{"formula": "Li2CuF4", "sg": "P4_122", "xc": "r²SCAN", "cell volume per atom [Å³/atom]": 10.3}
{"formula": "Ce5Nb2O12", "sg": "C2/m", "xc": "r2SCAN+U", "ΔHf [eV/atom]": -3.61}